Within RPBE//r²SCAN+rVV10, the removal of one surface atom as AuCl3(g) on Cl-covered Au(100) at a coverage of 8.9 Cl atoms/nm², starting from the clean surface (simulation cell with a 1.34 nm² cross-section parallel to the surface) (remark: not checked against measurements; a rebuilt layer, which a real surface needn't reach; an upper bound) is found to have a removal energy (at the easiest site found, with any ligands taken from the surface) of 0.24 eV.
Within HSE06 on r²SCAN geometries, an In atom (bonded to 6 O; 3.55 Å from the defect) at interstitial H (charge -1; as a hydroxyl; nearest metals Ga at 2.5 Å, In at 2.7 Å, Ga at 2.9 Å, In at 2.9 Å and Ga at 3.1 Å) in amorphous 2:3:1 indium-gallium-zinc oxide (remark: such values missed their lab check, which had only other elements; a learned potential made the glass; metals trap two of the electrons, and in HSE06 such forms are almost never as stable as charge +1) is found to have a quadrupole coupling C_Q of ¹¹⁵In of -325 MHz.
A Ca atom occupying a Ga lattice site complexed with a S atom occupying a N lattice site (Ca$_{Ga}$–S$_{N}$) in GaN (charge 0, C3v symmetry, local vibrational mode: the highest of 2, 2-fold degenerate, in a phonon gap) was studied in HSE06 at r²SCAN's lattice (remark: its lab check passed, but had no case like this), where its harmonic wavenumber equals 413 cm-1.
A Mn atom occupying a Ti lattice site (Mn$_{Ti}$) in tetragonal SrTiO$_3$ [#140] (net spin moment: 3 μB for charge 0, 4 μB for charge -1) was studied in HISS (remark: depends on the cell's size; may include a distortion of the host itself; such values missed their lab check), where its relaxation energy (charge 0, from the geometry of charge -1) equals 1.41 eV, its Huang Rhys factor (charge 0, from the geometry of charge -1) equals 32, its effective phonon energy (charge 0, along the 0/-1 configuration coordinate) equals 38 meV, its relaxation energy (charge -1, from the geometry of charge 0) equals 1.57 eV, its Huang Rhys factor (charge -1, from the geometry of charge 0) equals 34 and its effective phonon energy (charge -1, along the 0/-1 configuration coordinate) equals 41 meV.
Zn on In's site next to interstitial H in bixbyite In2O3 [Ia-3] (in its lowest form at each charge) was studied in HSE06 hybrid DFT (remark: the supercell may bias an open shell's anisotropy; not checked against measurements), where its transition level above the valence band top at a hydrostatic volume change of -1.5% (+1/0) equals 0.382 eV, its transition level above the valence band top at a hydrostatic volume change of +1.5% (+1/0) equals 0.446 eV, its transition level above the valence band top at -2% biaxial strain in the (001) plane in the most favourable orientation (+1/0) equals 0.373 eV, its transition level above the valence band top at +2% biaxial strain in the (001) plane in the most favourable orientation (+1/0) equals 0.434 eV, its transition level above the valence band top at -1% strain under uniaxial stress along [110] in the most favourable orientation (+1/0) equals 0.407 eV and its transition level above the valence band top at +1% strain under uniaxial stress along [110] in the most favourable orientation (+1/0) equals 0.411 eV.
Within HSE06 on r²SCAN geometries, a Zn atom (bonded to 4 O; 3.62 Å from the defect) at an O vacancy holding one H (charge -1; as H on metal; the missing O was bonded to 2 Ga and 1 Zn; nearest metals Ga at 1.4 Å, Ga at 1.6 Å, Zn at 1.7 Å, Zn at 3.2 Å and Zn at 3.3 Å) in amorphous Ga-Zn mixed oxide with a molar Ga-to-Zn ratio of 1:5 (remark: such values missed their lab check; a learned potential made the glass; it may ionize in a larger cell; metals trap two of the electrons, and in HSE06 such forms are almost never as stable as charge +1) is found to have a quadrupole coupling C_Q of ⁶⁷Zn of 22.3 MHz.
Within HSE06 ΔSCF on r²SCAN geometries, Ca on Ga's site next to a vacancy of O in β-Ga2O3 [C2/m] (charge +1, on the Ga site with 4 O at 1.84 to 1.87 Å, the O site with 3 Ga at 1.84 to 1.94 Å and the Ga site with 6 O at 1.94 to 2.07 Å, atom: Ga with 5 O at 1.83 to 2.31 Å, part of the defect) (remark: such values missed their lab check, which had only other elements) is found to have a core-level Ga 2p binding-energy shift (relative to the mean over Ga's sites in the perfect crystal) of 1.03 eV.
the bond scission of adsorbed CH$_3$CHCH$_2$ that gives CH$_2$CHCH$_2$* and H* on platinum (111) was studied in RPBE//rev-vdW-DF2, where its activation barrier from the adsorbed reactant equals 0.98 eV and its energy of the transition state relative to the gas-phase reactant equals 0.47 eV.
Within HSE06 ΔSCF on r²SCAN+rVV10 geometries, a C atom (in C6H18N3Ti; bonded to 3 H and N; one of 6 alike) of the adsorbed product of the step Ge-H* + Ti(NMe2)4 → Ge-Ti(NMe2)3* + HNMe2 on H-covered Ge(100)-p(2×1) with all dimers doubly occupied (one H per dimer Ge) (0.78 nm⁻² coverage) (remark: its lab check passed, but had no case like this; the product may have lower forms) is found to have a core-level C 1s binding energy (from the vacuum level of the adsorbate-free surface, calibrated to one measured line) of 290.87 eV.
the reaction Ru(PhEt)(chd)(g) + 35/6 O3(g) → Ru(s) + C6H6(g) + 8 CO2(g) + 9/2 H2(g) + 3/2 H2O(g) (PhEt: ethylbenzene, chd: 1,3-cyclohexadiene) was studied in optB88-vdW//rev-vdW-DF2 (remark: this method missed its lab check, putting depositions too far uphill), where its electronic reaction energy equals -43.25 eV, its reaction free energy with each gas at 1 bar (200 °C) equals -48.98 eV, its reaction free energy with each gas at 1 bar (300 °C) equals -50.05 eV and its reaction free energy with each gas at 1 bar (400 °C) equals -51.12 eV.
Within r²SCAN ΔSCF on r²SCAN+rVV10 geometries, a Co atom (bonded to 4 C and Co, and to 2 Al of the surface) of intact adsorbed dicobalt hexacarbonyl tert-butylacetylene on clean (110)-oriented RuAl surface (1.00 nm⁻² coverage) (remark: not checked against measurements; partly dissociated, with a bond stretched by over 18%; at best metastable, as a reacted form is lower; less sure for a transition metal in a compound) is found to have a core-level Co 2p3/2 binding-energy shift (relative to Co bonded to 5 C and Co in gaseous CCTBA, after adding the adsorbate-free surface's work function) of -3.30 eV, an initial-state part of the Co 2p3/2 shift (relative to Co bonded to 5 C and Co in gaseous CCTBA, after adding the adsorbate-free surface's work function) of -0.99 eV and a final-state (screening) part of the Co 2p3/2 shift (relative to Co bonded to 5 C and Co in gaseous CCTBA, after adding the adsorbate-free surface's work function) of -2.31 eV.
A Zn atom (bonded to 4 O; 2.41 Å from the defect) at interstitial H (charge +1; as a hydroxyl; nearest metals Ga at 2.3 Å, Zn at 2.4 Å, Zn at 2.4 Å, Ga at 2.7 Å and Ga at 3.0 Å) in amorphous 1:4:1 indium-gallium-zinc oxide was studied in LAK on r²SCAN geometries (remark: such values missed their lab check; a learned potential made the glass), where its quadrupole coupling C_Q of ⁶⁷Zn equals 14.3 MHz.